Fe5Pt (P4/mmm) / r²SCAN with spin–orbit coupling / BH_max limit 1027 kJ/m³